{"formula": "rutile titanium dioxide", "sg": "P42/mnm", "case": "Ti-site Co, charge -2, spin 3/2, about D2h symmetry, nucleus: Co with 6 O at 2.05 to 2.08 Å, part of the defect and with the most spin", "xc": "r2SCAN on HSE06 geometries", "remark": "transition-metal guests' couplings missed their lab check; the orbital term is left out, and may be large; in a test radical the isotropic part was over 25% off the all-electron value", "one-third of the trace of the ⁵⁹Co hyperfine tensor [MHz]": -148, "anisotropic ⁵⁹Co hyperfine parameter b (A∥ = a + 2b) [MHz]": -21.2}